Simulation summary

S on Ge's site next to a vacancy of Ge in diamond-cubic Ge [Fd-3m] (at the measured lattice, charge -1, spin 1/2, about Cs symmetry, nucleus: S with 3 Ge at 2.41 Å, part of the defect, 3.84 Å from the atom with the most spin) was studied in HSE06 hybrid DFT (remark: probably depends on the cell's size; sensitive to the k-mesh; the isotropic part lacks core polarization), where its smallest-magnitude principal component of A(³³S) equals 0.25 MHz, its intermediate-magnitude principal value of the ³³S hyperfine tensor equals -0.68 MHz and its sulfur-33 hyperfine interaction principal value of greatest magnitude equals -0.80 MHz.